According to DFT (PBEsol), KGaOSe in Pmm2 has a unit-cell edge length a of 3.319 Å, a lattice parameter b of 3.941 Å, a unit-cell edge length c of 6.726 Å, a crystal density of 3.846 g/cc and a mean nearest-neighbour distance of 2.213 Å.